DFT results

crystal  functional  remark  thermochemical threshold at 0 K [eV]
gas-phase dissociative electron attachment e⁻ + SH(NMe2) → S(NMe2)⁻ + H  r²SCAN-D4//ωB97X-D3(BJ)  not checked against measurements  1.71
gas-phase dissociative ionization e⁻ + SnMeBr3 → SnBr3⁺ + CH3 + 2 e⁻  B2GP-PLYP-D3(BJ)//ωB97X-D3(BJ)  not checked against measurements  10.94
gas-phase dissociative electron attachment e⁻ + BCl(NMe2)2 → BCl(NMe2) + NMe2⁻  PBE0-D3(BJ)//ωB97X-D3(BJ)  not checked against measurements  4.16
gas-phase dissociative electron attachment e⁻ + SiMe2(OtBu) → SiMe(OtBu)⁻ + CH3  PBE0-D3(BJ)//ωB97X-D3(BJ)  not checked against measurements  2.16